Calculated properties

crystal	symmetry	theory	net moment [μB/atom]
orthorhombic U2Ca2N5	Cmcm	DFT (r2SCAN)	0.00